[r²SCAN+D3(BJ)] Cu2MoBr6 (R-3), +2.4% biaxial strain in the (0001) plane: ε⊥ (normal to the (0001) plane) = -0.987 %
[r²SCAN+rVV10] TaZrTiSe6 (P3m1, No. 156), ε_biax = +0.75% in the (0001) plane: ε⊥ (normal to the (0001) plane) = -0.374 %
[r²SCAN+D3(BJ)] InGaTe2 (P3m1), -1.2% biaxial strain in the (0001) plane: ε⊥ (normal to the (0001) plane) = 0.802 %
[HSE06] InScS2 (R3m, No. 160), ε_biax = -2.4% in the (0001) plane: ε⊥ (normal to the (0001) plane) = 1.036 %
[r2SCAN] SnPbSSe (R3m, No. 160), ε_biax = +2.4% in the (0001) plane: ε⊥ (normal to the (0001) plane) = -2.458 %
[r2SCAN] SiGe3 (R3m, No. 160), ε_biax = +3% in the (0001) plane: ε⊥ (normal to the (0001) plane) = -0.939 %
[r2SCAN] Al2Fe7 (P-3m1, No. 164), ε_biax = +3.6% in the (0001) plane: ε⊥ (normal to the (0001) plane) = -0.944 %
[rev-vdW-DF2] Ge2SeTe (R3m, No. 160), ε_biax = +3% in the (0001) plane: ε⊥ (normal to the (0001) plane) = -2.780 %